Simulation summary

## α-quartz silicon dioxide, vanadium replacing Si, spin state with total moment 1 μB for defect charge 0 and 2 μB for defect charge -1
DD-r²SCAN results
remark: such values missed their lab check
lattice relaxation energy in charge state 0, starting from the relaxed structure of charge state -1: 1.45 eV
dimensionless Huang–Rhys coupling constant S for the defect relaxing in charge state 0 from its charge -1 geometry: 26
energy of the effective phonon mode at charge 0, 1D configuration coordinate for the 0/-1 transition: 48 meV
lattice relaxation energy in charge state -1, starting from the relaxed structure of charge state 0: 1.45 eV
dimensionless Huang–Rhys coupling constant S for the defect relaxing in charge state -1 from its charge 0 geometry: 28
energy of the effective phonon mode at charge -1, 1D configuration coordinate for the 0/-1 transition: 44 meV

## reaction Al(CH3)3* → Al(CH3)2* + CH3* on Al/Ni-terminated NiAl(110) precovered with 1.2 acac per nm², 1.64 nm² cell, acac: acetylacetonate
rev-vdW-DF2 results
remark: this method missed its lab check on clean surfaces' barriers
Ea from the adsorbed reactant: 0.14 eV
apparent activation energy relative to the gas-phase reactant: -0.87 eV

## the 180° domain wall on (31-40) in wurtzite AlN, an IDB* with a kink every 3½ cells, whose step moves those kinks, at +5% biaxial strain across the polar axis
r²SCAN+rVV10 results
average length of the bonds formed by Al within a ferroelectric domain: 1.936 Å
d_mean(Al) at the domain wall: 1.935 Å
average Al bond length at the saddle point of domain-wall motion: 1.940 Å

## solution-phase equilibrium [In(C₄H₄O₆)(H₂O)₄]⁺ ⇄ [In(C₄H₄O₆)(OH)(H₂O)₂] + H⁺ + H₂O (solvent: water), ligand, in any protonation state: L-tartrate
r²SCAN-D4/SMD//B3LYP-D4 with no outer waters and a literature proton hydration energy results
remark: the same calculation in ωB97M-V/SMD missed its lab check; the method's mean absolute error on like measurements is 4.0 log units
ionisation constant pKa at 25 °C: 1.7

## clean Cu(111) surface, reaction C4H10N* → C4H9* + HN* at a full inhibitor layer of butylamine (bound by BuNH2 → C4H10N* + ½ H2; 6.1 per nm²), surface cell area 1.48 nm²
transition-state theory on rev-vdW-DF2//r²SCAN+rVV10 results
remark: r2SCAN+rVV10 missed its lab check on layers' densities and losses; with estimated vibrations
decadic logarithm of the rate constant for the forward step in s⁻¹ at 250 °C: -5.9

## bixbyite indium sesquioxide (space group Ia3̄), In-vacancy-assisted migration of In-site La, path: the lowest for long-range travel, charge -3
HSE results
remark: a rival form or path lies close; not checked against measurements
migration volume (positive if pressure raises the barrier): 4.1 Å³
rate of change of the diffusion barrier with equibiaxial tensile strain in the (001) plane, lowest value over orientations: -158 meV/%
strain derivative of the migration barrier for biaxial strain in the (001) plane (tensile positive), maximum over orientations: 61 meV/%
minimum strain derivative of the migration barrier over orientations, uniaxial stress along [110] (tensile strain positive): -82 meV/%
upper limit over orientations of the slope of hopping barrier versus tensile strain, uniaxial loading along [110]: 58 meV/%

## amorphous Al₂O₃ with 7.2 F atoms/nm², C atom (bonded to 2 C and N) of intact adsorbed aniline, θ = 0.90 nm⁻²
PBEsol ΔSCF on r²SCAN+rVV10 geometries results
remark: its lab check passed, but had no case like this; one small patch, and a learned potential made the glass; the surface is metastable, as it has a lower form; a bond of the surface opens
BE(C 1s) relative to E_vac of the surface prior to adsorption (single-line experimental calibration): 292.26 eV

## non-crystalline InGaZnO₄ formed by cooling at 270 kelvin per picosecond, O atom (neighbours Ga at 1.93 Å (which has 4 O), Ga at 2.00 Å (6 O), In at 2.23 Å (5 O), In at 2.55 Å (5 O); 2.48 Å from the defect) at an O vacancy (charge 0; the missing O was bonded to 1 In, 1 Ga and 2 Zn; nearest metals Zn at 1.8 Å, Ga at 1.9 Å, In at 2.0 Å, Zn at 2.5 Å and Zn at 3.7 Å)
r²SCAN with a full core hole results
remark: such values missed their lab check; a learned potential made the glass
defect-induced shift of the same atom's O K-edge onset: -0.59 eV
defect-induced shift of the same atom's O K-edge absorption centroid: -0.41 eV

## amorphous TiO₂ film surface with an areal OH density of 4.1/nm², reaction O-H* + MoO2Cl2 → O-MoO2Cl* + HCl at a full inhibitor layer of aniline (bound by aniline + OH* → C6H6N* + H2O; 2.7 per nm²), less one molecule per cell,, in-plane cell area 1.46 nm², pressure of the gas 10 Pa
transition-state theory on r²SCAN+rVV10 results
remark: not checked against measurements; one patch of a glass that a learned potential made; with estimated vibrations
common logarithm of the net per-site reaction rate in s⁻¹ at 250 °C, competition from other reactions ignored: 3.4
common logarithm of the net per-site reaction rate in s⁻¹ at 400 °C, competition from other reactions ignored: 2.8
common logarithm of the net per-site reaction rate in s⁻¹ at 550 °C, competition from other reactions ignored: 2.2

## zinc-blende carborundum, H replacing C (H_C)
G0W0 from r²SCAN + r²SCAN relaxation energies results
remark: an unsure finite-size correction; not converged with the cell's size; not checked against measurements
transition level (3+/1+) above Ev: 0.94 eV

## polar o-ZrO₂ with 6.25% of the cations replaced by Y and 1.56% of the O sites left vacant as compensation, (001) film, -1% biaxial strain, one Zr₃₀Y₂O₆₃ SQS
r²SCAN+rVV10 results
mean Y charge state from Bader partitioning, positive for electron loss: 2.24 e
mean Zr charge state from Bader partitioning, positive for electron loss: 2.68 e
mean O charge state from Bader partitioning, positive for electron loss: -1.35 e

## tetragonal (P42/nmc) HfO2 with Sc on 6.25% of the cation sites and compensating vacancies on 1.56% of the O sites, clamped to the polar phase's (111) plane at 0% biaxial strain, in its own lowest orientation, one quasi-random Hf30Sc2O63 cell
HSE06 on r²SCAN+rVV10 geometries results
remark: not checked against measurements; the tetragonal cell is distorted, and is tetragonal only on average
calculated band-gap energy (counting any defect levels): 5.86 eV